Computed values

SrCa3Ag4 [P4/mmm]; GGA-PBEsol; E_form: -0.26 eV/atom
SrCa3SiGe [Pm, no. 6]; LAK (remark: doubtful: it includes the strain energy of another functional's geometry); E_form: -0.52 eV/atom
TaW7 [P-4m2, no. 115]; SG4; E_form: 0.07 eV/atom
theta-alumina; MACE-MPA-0 (machine-learned potential); E_form: -3.16 eV/atom [measured: Al2O3 (corundum, R-3c): formation enthalpy = -1675.7 kJ/mol (single crystal, 298.15 K, combustion calorimetry)]
Al4SnSiTe2 [I-4, no. 82]; MS2 (remark: doubtful: it includes the strain energy of another functional's geometry); E_form: -0.17 eV/atom
SrRu2Ge2 [I4/mmm]; GGA-PBEsol; E_form: -0.49 eV/atom
Zn2GeTe4 [I-42m, no. 121]; PET-OMAD-S (machine-learned potential); E_form: -0.21 eV/atom
Ag6P2TeS7 [Pm, no. 6]; PET-OMat-S (machine-learned potential); E_form: -0.16 eV/atom
Zr2Ta3Ge4 [P21/c, no. 14]; r²SCAN+SOC (remark: doubtful: it includes the strain energy of another functional's geometry); E_form: -0.68 eV/atom
NiAu2Zn [P4mm, no. 99]; GGA-PBEsol; E_form: -0.11 eV/atom
Hf2ZrSnO8 [P-42m, no. 111]; MACE-MPA-0 (machine-learned potential); E_form: -3.13 eV/atom
HfZn3Ga3 [R-3m, no. 166]; HSE; E_form: -0.21 eV/atom
Pb2FeBiO6 [C2/m]; GGA-PBEsol (remark: not the ground state); E_form: -1.14 eV/atom
ilmenite-type magnesium metastannate; PBEsol+D3 (remark: doubtful: it includes the strain energy of another functional's geometry); E_form: -2.26 eV/atom
Hf2SiAsTe2 [P-4m2, no. 115], two-dimensional crystal, 1L nanosheet; LDA; E_form: -0.76 eV/atom
Mg2Sc2Ag3 [R-3m, no. 166]; OFR2 (remark: doubtful: it includes the strain energy of another functional's geometry); E_form: -0.16 eV/atom